DFT results

According to RPBE, a Ga DB (As_2O back-bonded) near Al2O3/GaAs(001) with Ga termination (0.5 Å into the GaAs from interface 2, the lower cation-terminated (001) face of GaAs against Al2O3, total charge 0, reaction: among the atoms of Ga• + HCl, a step that breaks Ga-As, O-Al, O-Al and O-H and forms Ga-H, Al-O and O-Al) (remark: one path at one site in one model; an end point may not be fully relaxed; may include a change elsewhere in the stack; not checked against measurements) has an E(separated products) − E(separated reactants) of 1.61 eV.
At the RPBE level, a Ga dangling bond (backed by two As and one O) near the interface of Al2O3 on cation-terminated In0.5Ga0.5As(001) (0.5 Å into the In0.5Ga0.5As from interface 2, the lower cation-terminated (001) face of In0.5Ga0.5As against Al2O3, total charge 0, reaction: Ga• + H2 → Ga-H + H) (remark: one path at one site in one model; the released atom ends up bonded, not free; not checked against measurements) shows an E(separated products) − E(separated reactants) of 1.92 eV.
According to RPBE, a Si dangling bond (backed by one Ge, one O and one Si) near the interface of HfO2/SiO2 on Si0.75Ge0.25(001) strained to Si (0.6 Å into the Si0.75Ge0.25 from interface 1, the upper (001) face of Si0.75Ge0.25 against SiO2, total charge 0, reaction: Si• + HCl → Si-Cl + H) (remark: one path at one site in one model; the released atom ends up bonded, not free; an end point may not be fully relaxed; not checked against measurements) has an E(separated products) − E(separated reactants) of 1.35 eV.
According to r2SCAN+rVV10, a near-interfacial In DB backed by one O and two P in the Al2O3/InP(001) heterostructure (In-terminated substrate) (0.4 Å into the InP from interface 2, the lower cation-terminated (001) face of InP against Al2O3, total charge 0, reaction: In• + H2 → In-H + H) (remark: one path at one site in one model; the released atom ends up bonded, not free; may include a change elsewhere in the stack; not checked against measurements) has an E(separated products) − E(separated reactants) of 1.94 eV.
At the HSE level, a near-interface Ga dangling bond with three N back-bonds at Si3N4 on both polar faces of Al0.25Ga0.75N (0.6 Å into the Al0.25Ga0.75N from interface 1, the metal face, (0001), of Al0.25Ga0.75N against Si3N4, total charge 0, reaction: among the atoms of Ga• + HF, a step that breaks Al-H and N-H and forms H-H) (remark: one path at one site in one model; a carrier stays in the bands, so the reacting atoms have another charge; not checked against measurements) shows an E(separated products) − E(separated reactants) of -0.19 eV.
According to LC-ωPBE, a near-interface Ga dangling bond with three N back-bonds at SiO2 on both polar faces of Al0.25Ga0.75N (0.6 Å into the Al0.25Ga0.75N from interface 1, the metal face, (0001), of Al0.25Ga0.75N against SiO2, total charge 0, reaction: Ga• + HF → Ga-F + H) (remark: one path at one site in one model; the released atom ends up bonded, not free; an end point may not be fully relaxed; not checked against measurements) has an E(separated products) − E(separated reactants) of -0.41 eV.
At the HSE level, an O3≡Ge• dangling bond near the GeO2/Ge(001) interface (3.7 Å into the amorphous GeO2 from interface 2, total charge 0, reaction: Ge• + HCl → Ge-Cl + H) (remark: one path at one site in one model; the released atom ends up bonded, not free; an end point may not be fully relaxed; not checked against measurements) shows an E(separated products) − E(separated reactants) of 1.19 eV.
According to RPBE, a threefold-coordinated Si atom with one dangling bond and three O neighbours, near the interface between SiO2 and Si0.75Ge0.25(110) strained to the Si lattice (4.3 Å into the amorphous SiO2 from interface 2, total charge 0, reaction: Si• + H2 → Si-H + H) (remark: one path at one site in one model; the same calculation in HSE06 missed its lab check) has an E(separated products) − E(separated reactants) of 0.53 eV.